First-principles data

| compound | space group | functional | remark | formation energy [eV per atom] |
|---|---|---|---|---|
| P4Se4Br3Cl | Cm | rVV10 | - | -0.25 |
| Pt2NiCuAl2 | R3m | PBEsol | - | -0.35 |
| VW3 | Immm | SOGGA | - | -0.08 |
| Bi2VO5 | Cmc21 | r2SCAN | - | -1.81 |
| MgCdS2 | I41/amd | BEEF-vdW | - | -1.03 |
| AgAsSe | P-3m1 | PBEsol | - | 0.10 |
| HfRhNiCu | Pmmm | MACE-MPA-0 (machine-learned potential) | - | -0.58 |
| PbNbO3 | Pm-3m | MACE-MPA-0 (machine-learned potential) | - | -2.07 |
| MoTa2V3C3 | P3m1 | PBEsol | - | -0.49 |
| V2Al | Cmcm | AM05 | doubtful: it includes the strain energy of another functional's geometry | -0.15 |
| MgCd4O5 | I4/m | r2SCAN+rVV10 | doubtful: it includes the strain energy of another functional's geometry | -1.61 |
| CsTlIn2Br4 | P2/m | AM05 | - | -1.13 |
| Co4Pt | Immm | GAM | - | -0.02 |
| ZrTiTa2Nb4Ge4 | I4mm | HSE06 | - | -0.56 |
| In4AlN5 | I-4m2 | PBEsol | - | -0.24 |
| Hf3Se5Te | P3m1 | PET-MAD-S 1.6 (machine-learned potential) | doubtful: it includes the strain energy of another functional's geometry | -1.45 |
| MgSnO3 | Pnma | LDA | doubtful: it includes the strain energy of another functional's geometry | -2.36 |
| MgCd2STe2 | P3m1 | LDA | - | -0.64 |
| RbHI2 | I4/mcm | LDA | doubtful: it includes the strain energy of another functional's geometry | -1.05 |
| La3YIn4S12 | Pm | PBEsol | - | -1.39 |
| AgTaSe3 | Cmcm | BEEF-vdW | doubtful: it includes the strain energy of another functional's geometry | -0.48 |
| AuAg5 | P4/mmm | PBEsol | - | -0.02 |
| Ba2Ca2SbTe2Cl | I4/mmm | HSE06 | - | -1.78 |
| Cs2SiP2 | Ibam | r2SCAN+D4 | doubtful: it includes the strain energy of another functional's geometry | -0.61 |